[optB88-vdW] Ba4SrTe5 (R-3m): mean electron effective mass = 0.38 electron masses
[DFT-PBEsol] Li₂ZnScInSe₄S (Cm, #8): mean electron effective mass = 0.38 electron masses
[DFT-r2SCAN] Mg4ZnS5 (I-4m2): mean electron effective mass = 0.27 electron masses
[DFT (LDA)] Pb₃Bi₂Te₆ (R-3m, #166): mean electron effective mass = 0.12 electron masses
[DFT (LDA)] VCdBr₄ (C2/m, #12): mean electron effective mass = 0.29 electron masses
[TASK] PN₂F₅ (Immm, #71): mean electron effective mass = 1.79 electron masses
[optB88-vdW] Rb₄H₄TeSSe₂ (Cm, #8): mean electron effective mass = 0.33 electron masses
[vdW-DF2] Ba₄PbTe₅ (I4/mmm, #139): mean electron effective mass = 0.21 electron masses
[r2SCAN+D3(BJ)-ATM] Hf3ZrO8 (P1): mean electron effective mass = 1.95 electron masses
[rev-vdW-DF2] InGaSSe (R3m): mean electron effective mass = 0.12 electron masses
[WC] LiVCoAl (F-43m, #216) (remark: doubtful: the gap is so narrow that the bands may be inverted): mean electron effective mass = 0.52 electron masses
[r2SCAN+rVV10] HfSiC₂ (P6₃mc, #186): mean electron effective mass = 0.34 electron masses
[HSE12s] Cs₂RbTlF₄ (P2/m, #10): mean electron effective mass = 0.61 electron masses
[DFT-r2SCAN] SrZrSeO₆ (P312, #149): mean electron effective mass = 0.60 electron masses
[DFT (LDA)] SnGeS4 (I-4) (remark: doubtful: it relaxed to a cell whose proportions differ from the given one's by over 8%): mean electron effective mass = 0.27 electron masses
[DFT-r2SCAN] ordered FrK₃Te₁.₅Se₀.₅ (Fmm2, #42): mean electron effective mass = 0.31 electron masses
[DFT (LDA)] YLuNb₂O₈ (C2, #5) (remark: doubtful): mean electron effective mass = 1.42 electron masses
[r2SCAN+D3(BJ)] BaHfAs2O8 (C2/m) (remark: doubtful): mean electron effective mass = 0.50 electron masses
[N12] ordered HgSn₀.₅Si₀.₅P₂ (I-4, #82): mean electron effective mass = 0.08 electron masses
[DFT-r2SCAN] ordered LiSn₀.₅Ge₀.₅SeS (Fmm2, #42): mean electron effective mass = 0.68 electron masses
[GAM] YRhH6 (R-3m): mean electron effective mass = 0.50 electron masses
[WC] KMg4Sb3 (R-3m) (remark: doubtful): mean electron effective mass = 0.14 electron masses
[rev-vdW-DF2] ordered In₀.₅Al₀.₅P₀.₇₅Sb₀.₂₅ (Pmm2, #25): mean electron effective mass = 0.10 electron masses
[DFT-HSE06] Ag₂ZnGeSe₃S (Cm, #8): mean electron effective mass = 0.13 electron masses
[DFT-PBEsol] Li3SbSeS3 (Cm) (remark: doubtful): mean electron effective mass = 0.78 electron masses
[rVV10] ScSb₃Se₃Te₃ (Pm, #6): mean electron effective mass = 0.25 electron masses
[DFT-r2SCAN] sodium orthovanadate (Na₃VO₄) (P-43m, #215) (remark: doubtful): mean electron effective mass = 2.98 electron masses
[DFT-r2SCAN] Ba₄PI₅ (C2/m, #12) (remark: doubtful): mean electron effective mass = 0.55 electron masses
[DFT-r2SCAN] CsKAuSb (Ama2) (remark: doubtful): mean electron effective mass = 0.56 electron masses
[TASK] PNSe (I2₁2₁2₁, #24) (remark: doubtful): mean electron effective mass = 0.78 electron masses
[DFT-PBEsol] La₂YTl₃S₃TeSe₂ (P1, #1): mean electron effective mass = 0.69 electron masses
[DFT-r2SCAN] NaCaCdSb (F-43m, #216) (remark: doubtful: the gap is so narrow that the bands may be inverted): mean electron effective mass = 0.46 electron masses